compound	system	functional	remark	result
OH-terminated amorphous HfO2 (6.7 OH nm⁻²)	inhibitor layer of pivalic acid (bound by tBuCOOH + OH* → C5H9O2* + H2O), in-plane cell area 1.19 nm²	optB88-vdW//r2SCAN+rVV10	r2SCAN+rVV10 missed its lab check on layers' densities and losses; one patch of a glass that a learned potential made	coverage-dependent reaction energy per added molecule (0 to 0.8 molecules per nm²) -0.71 eV; coverage-dependent reaction energy per added molecule (0.8 to 1.7 molecules per nm²) -0.90 eV; coverage-dependent reaction energy per added molecule (1.7 to 2.5 molecules per nm²) -0.91 eV; coverage-dependent reaction energy per added molecule (2.5 to 3.3 molecules per nm²) -0.82 eV; coverage-dependent reaction energy per added molecule (3.3 to 4.2 molecules per nm²) 0.46 eV
OH-terminated amorphous Al2O3 (7.2 OH nm⁻²)	inhibitor layer of methanethiol (bound by MeSH + OH* → CH3S* + H2O), in-plane cell area 1.11 nm²	HSE06-D3(BJ)//r2SCAN+rVV10	r2SCAN+rVV10 missed its lab check on layers' densities and losses; one patch of a glass that a learned potential made; the full layer is unfavourable at 200 °C and 100 Pa; the slab has a lower form	coverage-dependent reaction energy per added molecule (3.6 to 4.5 molecules per nm²) 0.09 eV; coverage-dependent reaction energy per added molecule (4.5 to 5.4 molecules per nm²) 0.51 eV
(110) face of bare tungsten	ordered monolayer of the sulfonic acid C6H6O3S (R-SO3H → RSO3* + ½ H2, R = phenyl)	r2SCAN+rVV10 on rev-vdW-DF2 geometries	not checked against measurements; a small difference, which magnifies errors	reaction energy per additional molecule as coverage goes from 3.54 to 4.04 nm⁻² (negative if favourable) -4.1 eV; reaction energy per additional molecule as coverage goes from 4.04 to 4.72 nm⁻² (negative if favourable) -3.5 eV
bare ruthenium(0001)	inhibitor layer of CF3COOH (bound by CF3COOH → C2O2F3* + ½ H2), in-plane cell area 1.57 nm²	rev-vdW-DF2//r2SCAN+rVV10	r2SCAN+rVV10 missed its lab check on layers' densities and losses	coverage-dependent reaction energy per added molecule (4.4 to 5.1 molecules per nm²) -1.18 eV; coverage-dependent reaction energy per added molecule (5.1 to 5.7 molecules per nm²) -0.95 eV; coverage-dependent reaction energy per added molecule (5.7 to 6.3 molecules per nm²) -0.24 eV; coverage-dependent reaction energy per added molecule (6.3 to 7 molecules per nm²) 1.45 eV
OH-terminated amorphous SiO2 (4.1 OH nm⁻²)	inhibitor layer of isopropanol (bound by iPrOH → C3H7O* + H*, opening a bond of the surface), in-plane cell area 1.45 nm²	rev-vdW-DF2//r2SCAN+rVV10	r2SCAN+rVV10 missed its lab check on layers' densities and losses; one more molecule would fit; one patch of a glass that a learned potential made; sensitive to the site; the slab has a lower form; this layer may not form	coverage-dependent reaction energy per added molecule (0.7 to 1.4 molecules per nm²) -1.15 eV; coverage-dependent reaction energy per added molecule (1.4 to 2.1 molecules per nm²) -0.45 eV
bare copper(111)	inhibitor layer of methanethiol (bound by MeSH → CH3S* + ½ H2), in-plane cell area 1.48 nm²	RPBE//r2SCAN+rVV10	r2SCAN+rVV10 missed its lab check on layers' densities and losses	coverage-dependent reaction energy per added molecule (4 to 4.7 molecules per nm²) -0.09 eV; coverage-dependent reaction energy per added molecule (4.7 to 5.4 molecules per nm²) 0.01 eV; coverage-dependent reaction energy per added molecule (5.4 to 6.1 molecules per nm²) 0.05 eV; coverage-dependent reaction energy per added molecule (6.1 to 6.7 molecules per nm²) 1.60 eV